First-principles data

Q: What does rev-vdW-DF2 give for atomic N adsorbed on Rh(111) precovered with 1.3 hfac per nm² (1.57 nm² cell, hfac: hexafluoroacetylacetonate) (remark: this method missed its lab check on clean surfaces)?
A: The formation energy referenced to gas-phase NH3 and H2 is 0.39 eV.